DFT results

MACE-MPA-0 (machine-learned potential) gives neutral V_Cd (site 1 of 3) in cadmium zinc oxide (Cd₅ZnO₆) (P-3m1, no. 164) (supercell size: 36 atoms, reference: pure elements) a formation enthalpy of 3.02 eV.